Within DD-PBE0 + transition-state theory with r2SCAN prefactors, an O vacancy binding two H atoms in amorphous In-Ga-Zn-O (In:Ga:Zn = 1:1:4) (averaged across sites) (remark: a learned potential made the glass; not checked against measurements) is found to have a log10 of the lowest-barrier reaction rate (per second) from two H on metals to one H on metal and a hydroxyl at 100 °C in charge state 0 of -6.6, a log10 of the lowest-barrier reaction rate (per second) from two H on metals to one H on metal and a hydroxyl at 250 °C in charge state 0 of -1.1 and a log10 of the lowest-barrier reaction rate (per second) from two H on metals to one H on metal and a hydroxyl at 400 °C in charge state 0 of 2.1.